According to PBEsol, Rh4Pt5Zn (1 1 0) (No. 123) (3.9 Å film) has an electronic DOS in a window of about ±0.2 eV centered on the Fermi energy of 1.759 states/eV per atom.

At the r2SCAN level, a neutral Co-on-Ga antisite (Co(Ga)) in TaRuCoGa (No. 216) (32-atom cell, from the pure elements) (remark: doubtful) shows a ΔE_f of 1.40 eV.

When bulk CuTa2O6 (phase not stated) is measured, the band gap is 2.4 eV. At the HSEsol level, CuTa2O6 (1 0 0) (No. 2) (10.9 Å film) (remark: not the ground state) shows a calculated electronic band gap of 3.20 eV.

According to HSE06, a film, in (110) orientation, of HfPdCu (about 7 Å thick, with Mn for the outermost Cu) has a calculated electronic band gap of 0.00 eV.